Computed values

compound, symmetry, system, method, remark, result
Ca3Ag3AsP2, P-6, -, PBE+D3(BJ), doubtful: it includes the strain energy of another functional's geometry, E_form -0.83 eV per atom
SrZrNb₂O₈, "C2, #5", "substitutional As on the O site (site 1 of 4), 6.25% As-doped", PBE, -, calculated widest gap in the density of states around E_F 1.044 eV; calculated energy gap between occupied and unoccupied states 0.142 eV
bcc molybdenum, -, "substitutional Ru atom, site fraction 1/32", PBE, -, substitution energy 0.56 eV
ZrCu2Cd, Fm-3m, "(110) surface, 6.8 Å film", PW91, -, density of states N(E) averaged over approximately E_F ± 0.2 eV 0.863 states/eV per atom
NiAs-type RhBi, P63/mmc, "(10-10) surface, 3.6 Å film", PBE, -, average nearest-neighbor distance 2.753 Å; slab thickness between the outermost nuclei 2.174 Å; shortest interatomic distance d_min 2.753 Å
ordered Ta₀.₅Nb₀.₅C(11-20) surface, "P-6m2, #187", 9.2 Å thick layer, PBEsol, doubtful: it includes the strain energy of another functional's geometry, surface energy γ 2.83 J/m2
Ti₅TaAl₂C₄, "P3m1, #156", -, r2SCAN, -, density of states N(E) averaged over approximately E_F ± 0.4 eV 0.309 states/eV per atom
Sc₈AlInN₁₀, "P4/m, #83", -, PBEsol, doubtful, m_e* 0.35 mₑ
LaSi₂TaO₈(100) surface, "I-4m2, #119", 10.3 Å thick layer, PBEsol, -, surface energy γ 0.49 J/m2
KBa₃Ru₂O₉, "P6₃/mmc, #194", -, LDA, -, maximum local spin moment 1.432 μ_B
L10 MnGa, P4/mmm, "(110) surface, 15.3 Å film", PBE, -, surface energy γ 1.38 J/m2
Sb₂Se₂Te, "R-3m, #166", "atomically thin sheet, 2-layer slab", revPBE+D3(BJ), -, energy of cleavage 0.65 J/m2